## NbW2MoS8 (Imm2), [001] axis strained uniaxially by -1.5%
PBE+D3(BJ) results
distance from tungsten to the furthest atom in its first coordination sphere: 2.414 Å
average Poisson strain: 0.262 %

## ordered W0.5Mo0.5O3 (Pmm2), at a pressure of 10 GPa
PBE results
distance from tungsten to the furthest atom in its first coordination sphere: 1.888 Å
volume change: -6.259 %

## WVC2 (Pmm2)
PBE results
distance from tungsten to the furthest atom in its first coordination sphere: 2.183 Å

## Nb2W3 (Fmmm)
PBEsol results
distance from tungsten to the furthest atom in its first coordination sphere: 3.212 Å

## TaWMo2N2 (P2_1/m), [100] axis strained uniaxially by -3%
PBEsol results
distance from tungsten to the furthest atom in its first coordination sphere: 2.223 Å
average Poisson strain: 1.004 %

## tungsten diphosphide (Cmc2_1), under biaxial strain of -1.2% in the (001) plane
PBE results
distance from tungsten to the furthest atom in its first coordination sphere: 2.501 Å
strain along the (001) plane normal: 0.859 %

## Nb2WMoS8 (Pmm2), under biaxial strain of +2% in the (010) plane
r²SCAN+D3(BJ) results
distance from tungsten to the furthest atom in its first coordination sphere: 2.435 Å
strain along the (010) plane normal: -0.479 %

## WAl4 (Cm), -1% biaxial strain in the (010) plane
PBE results
distance from tungsten to the furthest atom in its first coordination sphere: 2.861 Å
strain along the (010) plane normal: 0.557 %

## WGeSi (Cmcm), [100] axis strained uniaxially by +0.8%
LDA results
distance from tungsten to the furthest atom in its first coordination sphere: 2.706 Å
average Poisson strain: -0.111 %

## Ta2NbW2C5 (C2/m), -0.75% uniaxial strain along [001]
r²SCAN results
distance from tungsten to the furthest atom in its first coordination sphere: 2.322 Å
average Poisson strain: 0.224 %

## CuGaW2O8 (C2/c), -2% biaxial strain in the (100) plane
r²SCAN results
distance from tungsten to the furthest atom in its first coordination sphere: 2.169 Å
strain along the (100) plane normal: 2.061 %

## WMoSe4 (Pmma)
PBE+D3(BJ) results
distance from tungsten to the furthest atom in its first coordination sphere: 2.532 Å

## TiW2Ta2 (Cm), [001] axis strained uniaxially by -3.6%
PBE results
distance from tungsten to the furthest atom in its first coordination sphere: 3.321 Å
average Poisson strain: 1.240 %

## WSn3O8 (Pmmm), under biaxial strain of +0.5% in the (100) plane
PBEsol results
distance from tungsten to the furthest atom in its first coordination sphere: 2.061 Å
strain along the (100) plane normal: -0.407 %

## W3Mn3B4 (Amm2)
PBEsol results
distance from tungsten to the furthest atom in its first coordination sphere: 2.335 Å

## TiW3 (C2/m), [010] axis strained uniaxially by -2%
r²SCAN results
distance from tungsten to the furthest atom in its first coordination sphere: 3.212 Å
average Poisson strain: 0.693 %

## TiW6 (Fmmm), under biaxial strain of -1.2% in the (001) plane
PBEsol results
distance from tungsten to the furthest atom in its first coordination sphere: 2.744 Å
strain along the (001) plane normal: 1.064 %

## Zn3WN4 (Pmn2_1), under biaxial strain of -2.4% in the (100) plane
PBEsol results
distance from tungsten to the furthest atom in its first coordination sphere: 1.883 Å
strain along the (100) plane normal: 2.382 %

## WCoPtNi (Pmmm)
PBEsol results
distance from tungsten to the furthest atom in its first coordination sphere: 2.680 Å

## W3MoS4Se4 (Pmm2)
PBE+D3(BJ) results
distance from tungsten to the furthest atom in its first coordination sphere: 2.523 Å

## ordered W0.6Mo0.4 (C2/m), under biaxial strain of +0.8% in the (001) plane
r²SCAN results
distance from tungsten to the furthest atom in its first coordination sphere: 2.762 Å
strain along the (001) plane normal: -0.611 %

## Re2WTiTe8 (Pm), at a pressure of 1 GPa
PBE+D3(BJ) results
distance from tungsten to the furthest atom in its first coordination sphere: 2.888 Å
volume change: -1.926 %

## W2Mo2SSe7 (Cm), under biaxial strain of -0.75% in the (100) plane
PBE+D3(BJ) results
distance from tungsten to the furthest atom in its first coordination sphere: 2.536 Å
strain along the (100) plane normal: 0.299 %

## WMo3Se4Te4 (Imm2), +1.5% biaxial strain in the (010) plane
rVV10 results
distance from tungsten to the furthest atom in its first coordination sphere: 2.778 Å
strain along the (010) plane normal: -0.843 %

## HfWTi2Si4 (Pm), +3% biaxial strain in the (010) plane
r²SCAN results
distance from tungsten to the furthest atom in its first coordination sphere: 2.791 Å
strain along the (010) plane normal: -2.815 %

## ordered W0.75Mo0.25Te2 (Pm), under biaxial strain of +2% in the (001) plane
PBE+D3(BJ) results
distance from tungsten to the furthest atom in its first coordination sphere: 2.908 Å
strain along the (001) plane normal: -2.118 %

## WMoSTe3 (Imm2), under biaxial strain of -2% in the (010) plane
rev-vdW-DF2 results
distance from tungsten to the furthest atom in its first coordination sphere: 2.725 Å
strain along the (010) plane normal: 1.155 %

## WMoGe2Si2 (Cm), under biaxial strain of -1% in the (001) plane
PBEsol results
distance from tungsten to the furthest atom in its first coordination sphere: 2.710 Å
strain along the (001) plane normal: 0.362 %

## WMoS2Te2 (Cm), under biaxial strain of -0.75% in the (100) plane
r²SCAN+D3(BJ) results
distance from tungsten to the furthest atom in its first coordination sphere: 2.384 Å
strain along the (100) plane normal: 0.511 %

## ordered W0.5Mo0.5 (Amm2), [010] axis strained uniaxially by -0.75%
PBEsol results
distance from tungsten to the furthest atom in its first coordination sphere: 2.724 Å
average Poisson strain: 0.204 %

## Nb3WO8 (Cmmm), at 6 GPa
r²SCAN results
distance from tungsten to the furthest atom in its first coordination sphere: 2.022 Å
volume change: -2.180 %

## Pb6W2O10Br3Cl (Amm2), [001] axis strained uniaxially by +2%
PBE results
distance from tungsten to the furthest atom in its first coordination sphere: 1.939 Å
average Poisson strain: -0.458 %